Computed values

Task: estimate the DFT-r2SCAN result for a (101)-oriented YOF surface (Pnma) (top layer Y, then F).
Answer: filled surface-state position with respect to the VB maximum 0.13 eV, energy of the lowest unoccupied surface state below the CBM 0.69 eV and isotropic part of the surface stress tensor (positive for tension) 1.1 N/m

Task: estimate the DFT-r2SCAN result for the (0001) surface of K3Na(SO4)2 (P-3m1) (ending in half a plane of Na over K).
Answer: filled surface-state position with respect to the VB maximum 0.17 eV and isotropic part of the surface stress tensor (positive for tension) -0.4 N/m

Task: estimate the r²SCAN+rVV10 result for the (10-11) surface of KGdS2 (R-3m) (ending in half a plane of K over S).
Answer: filled surface-state position with respect to the VB maximum 0.14 eV and isotropic part of the surface stress tensor (positive for tension) 0.3 N/m

Q: What does DFT-r2SCAN give for a (01-15)-oriented Ba2Mg(BO3)2 surface (R-3m) (top layer O, then 2 O)?
A: The filled surface-state position with respect to the VB maximum is 0.23 eV, the energy of the lowest unoccupied surface state below the CBM is 1.26 eV and the isotropic part of the surface stress tensor (positive for tension) is 0.3 N/m.

Task: estimate the DFT-r2SCAN result for a (201)-oriented SrTa2O6 surface (Pnma) (top layer 2 O, then SrO2).
Answer: filled surface-state position with respect to the VB maximum 0.50 eV and isotropic part of the surface stress tensor (positive for tension) 1.2 N/m

Task: estimate the DFT-r2SCAN result for a (100)-oriented Rb2BeF4 surface (Pnma) (top layer Rb, then F).
Answer: filled surface-state position with respect to the VB maximum 0.40 eV and isotropic part of the surface stress tensor (positive for tension) 0.2 N/m

Q: What does r²SCAN+rVV10 give for a (100)-oriented Ba5Fe4S11 surface (Pmn2_1) (top layer S, then Ba and BaS)?
A: The filled surface-state position with respect to the VB maximum is 0.12 eV and the isotropic part of the surface stress tensor (positive for tension) is 0.2 N/m.

Q: What does DFT-r2SCAN give for a (0001)-oriented Ba3MgSb2O9 surface (P6_3/mmc) (top layer half a plane of Mg, then BaO3)?
A: The filled surface-state position with respect to the VB maximum is 0.18 eV, the energy of the lowest unoccupied surface state below the CBM is 0.38 eV and the isotropic part of the surface stress tensor (positive for tension) is -1.5 N/m.

Task: estimate the r²SCAN+U result for a (111)-oriented Y2MgMnO6 surface (C2/m) (top layer O, then O and O).
Answer: filled surface-state position with respect to the VB maximum 0.32 eV, energy of the lowest unoccupied surface state below the CBM 0.95 eV and isotropic part of the surface stress tensor (positive for tension) 1.4 N/m

Task: estimate the DFT-r2SCAN result for a (021)-oriented VS surface (Cmcm) (top layer half a plane of S, then half a plane of V, half a plane of S and V).
Answer: filled surface-state position with respect to the VB maximum 0.47 eV, energy of the lowest unoccupied surface state below the CBM 0.39 eV and isotropic part of the surface stress tensor (positive for tension) 0.8 N/m

Q: What does DFT-r2SCAN give for the (110) surface of Na6(PO4)2·H2O (C2/c) (ending in half a plane of O over half a plane of O and H)?
A: The filled surface-state position with respect to the VB maximum is 1.35 eV, the energy of the lowest unoccupied surface state below the CBM is 0.38 eV and the isotropic part of the surface stress tensor (positive for tension) is -0.1 N/m.

Task: estimate the DFT-r2SCAN result for a (011)-oriented Ba3B2N4 surface (P2_12_12_1) (top layer half a plane of Ba2N2, then Ba).
Answer: filled surface-state position with respect to the VB maximum 0.20 eV, energy of the lowest unoccupied surface state below the CBM 0.69 eV and isotropic part of the surface stress tensor (positive for tension) 1.0 N/m

Task: estimate the r²SCAN+U result for a (010)-oriented Fe2(SeO4)3 surface (P2_1/c) (top layer O (out of Se2O3), then 2 O, O, half a plane of Se, O, Se2O2 (out of Se2O3), O, 2 O, 2 Fe, O, 2 O, O, 2 Fe, 2 O, O, Se2O3, O, 2 O, O and 2 Se).
Answer: filled surface-state position with respect to the VB maximum 1.46 eV and isotropic part of the surface stress tensor (positive for tension) 0.2 N/m

Task: estimate the r²SCAN+rVV10 result for a (100)-oriented Sr3As4 surface (Fdd2) (top layer 2 As, then 3 Sr).
Answer: filled surface-state position with respect to the VB maximum 0.43 eV and isotropic part of the surface stress tensor (positive for tension) -0.9 N/m

Task: estimate the DFT-r2SCAN result for a (001)-oriented AgVOF4 surface (P2_1/c) (top layer F, then F).
Answer: filled surface-state position with respect to the VB maximum 0.14 eV and isotropic part of the surface stress tensor (positive for tension) -0.1 N/m

Q: What does DFT-r2SCAN give for a (001)-oriented BaCaO2 surface (Pnma) (top layer O, then Ca)?
A: The filled surface-state position with respect to the VB maximum is 0.10 eV, the energy of the lowest unoccupied surface state below the CBM is 0.14 eV and the isotropic part of the surface stress tensor (positive for tension) is -1.8 N/m.

Task: estimate the r²SCAN+rVV10 result for a (210)-oriented Sr3LaP3 surface (P2_13) (top layer 2 Sr, then P).
Answer: filled surface-state position with respect to the VB maximum 0.27 eV, energy of the lowest unoccupied surface state below the CBM 0.57 eV and isotropic part of the surface stress tensor (positive for tension) 0.2 N/m

Q: What does r²SCAN+rVV10 give for a (021)-oriented CsSmMnSe3 surface (Cmcm) (top layer half a plane of Sm, then Se) (remark: 4f levels left out)?
A: The filled surface-state position with respect to the VB maximum is 0.19 eV and the isotropic part of the surface stress tensor (positive for tension) is 0.2 N/m.

Task: estimate the DFT-r2SCAN result for a (010)-oriented Cs2RbCo(CN)6 surface (P2_1/c) (top layer N (out of CN2), then CN (out of CN2), C, Cs, N, C, RbCo, C, N, Cs, C, CN2, CN2 and C).
Answer: filled surface-state position with respect to the VB maximum 0.48 eV and isotropic part of the surface stress tensor (positive for tension) -0.1 N/m

Q: What does DFT-r2SCAN give for the (100) surface of GaAlO3 (Pna21) (ending in 2 O (out of Ga2Al2O3) over Ga2Al2O (out of Ga2Al2O3) and 6 O)?
A: The filled surface-state position with respect to the VB maximum is 0.40 eV, the energy of the lowest unoccupied surface state below the CBM is 0.47 eV and the isotropic part of the surface stress tensor (positive for tension) is 2.8 N/m.

Task: estimate the DFT-r2SCAN result for a (110)-oriented Ca2Ta2O7 surface (Cmc2_1) (top layer CaO, then O).
Answer: filled surface-state position with respect to the VB maximum 0.53 eV and isotropic part of the surface stress tensor (positive for tension) 0.1 N/m

Q: What does r²SCAN+rVV10 give for a (100)-oriented C2H6K3O8P surface (P-1) (top layer half a plane of O, then H)?
A: The filled surface-state position with respect to the VB maximum is 0.36 eV and the isotropic part of the surface stress tensor (positive for tension) is 0.6 N/m.

Task: estimate the r²SCAN+U result for a (11-22)-oriented CsFe3(SeO3)2F6 surface (P-3m1) (top layer O, then half a plane of F, O, half a plane of Se, Fe, half a plane of F, F, O, O, CsFe and O).
Answer: filled surface-state position with respect to the VB maximum 0.47 eV, energy of the lowest unoccupied surface state below the CBM 0.19 eV and isotropic part of the surface stress tensor (positive for tension) 0.4 N/m

Task: estimate the DFT-r2SCAN result for a (100)-oriented defect chalcopyrite HgGa2S4 surface (top layer half a plane of S, then half a plane of S and HgGa2).
Answer: filled surface-state position with respect to the VB maximum 0.55 eV and isotropic part of the surface stress tensor (positive for tension) -0.2 N/m